Simulation summary

In-Ga-Zn oxide (amorphous, 3:1:2 metal atomic ratio), In atom (bonded to 6 O; to 5 O without the defect; 2.98 Å from the defect) at an O vacancy (charge +2; the missing O was bonded to 2 In and 1 Zn; nearest metals Zn at 2.2 Å, In at 2.3 Å, In at 2.4 Å, Zn at 2.7 Å and In at 3.0 Å) by HSE06 on r2SCAN geometries (remark: such values missed their lab check, which had only other elements; a learned potential made the glass; includes a lasting rearrangement of the glass) -> ¹¹⁵In nuclear quadrupole coupling constant (C_Q) 116 MHz